cubic fluorite SnO2 / PBE / density: 7.330 g/cm³ / mean distance to the nearest neighbour: 2.230 Å / lattice constant a: 5.150 Å / mean distance from the Sn site to its 8 nearest neighbours: 2.230 Å [measured: SnO2 (P42/mnm): density = 7 g/cm³ (288 to 298 K)]
ScFe5Sn2C2 in I4/mmm, No. 139 / PBE (remark: not the ground state) / density: 7.497 g/cm³ / mean distance to the nearest neighbour: 2.156 Å / lattice constant a: 5.565 Å / lattice constant c: 8.378 Å / mean distance from the Fe site to its 2 nearest neighbours: 1.969 Å
Pd2Si in I4/mmm / PBE / density: 8.469 g/cm³ / mean distance to the nearest neighbour: 2.486 Å / lattice constant a: 3.987 Å / lattice constant c: 5.945 Å / mean distance from the Pd site to its 10 nearest neighbours: 2.717 Å [measured: Pd2Si (Fe2P type, P-62m): density = 9.589 g/cm³ (X-ray density)]
GeZr2O6 in C2 / PBE / density: 2.994 g/cm³ / mean distance to the nearest neighbour: 1.849 Å / lattice constant a: 9.935 Å / lattice constant b: 6.092 Å / lattice constant c: 6.439 Å / β of the conventional cell: 92.21 °
ZrNb3Si4 in Pm, No. 6 / PBE / density: 6.242 g/cm³ / mean distance to the nearest neighbour: 2.537 Å / lattice constant a: 5.117 Å / lattice constant b: 3.764 Å / lattice constant c: 6.660 Å / β of the conventional cell: 90.70 °
Fe in Fm-3m, No. 225 / PBEsol (remark: doubtful) / density: 9.264 g/cm³ / mean distance to the nearest neighbour: 2.419 Å / lattice constant a: 3.421 Å / mean distance from the Fe site to its 12 nearest neighbours: 2.419 Å [measured: a = 3.591 Å (γ, fcc, 295 K); Fe (Im-3m): density = 7.897 g/cm³ (293 K, pure)]
Na2MnZnBi2 in P-4m2, No. 115 / PBE / density: 6.156 g/cm³ / mean distance to the nearest neighbour: 3.013 Å / lattice constant a: 4.526 Å / lattice constant c: 7.695 Å / mean distance from the Bi site to its 4 nearest neighbours: 2.866 Å
ScTiN2 in P-3m1 / PBEsol / density: 4.955 g/cm³ / mean distance to the nearest neighbour: 2.151 Å / lattice constant a: 3.059 Å / lattice constant c: 14.99 Å